Task: estimate the OFR2 result for MoCrP₂ in No. 164 (remark: doubtful: it includes the strain energy of another functional's geometry).
Answer: total energy with respect to the P6̄m2 configuration with 12% unlike-atom pairs -2.253 meV/atom